formula  space group  method  mean distance from Ru to its 8 nearest neighbours [Å]
Ni3RuCoSi10  Imm2, orthorhombic  r2SCAN  2.414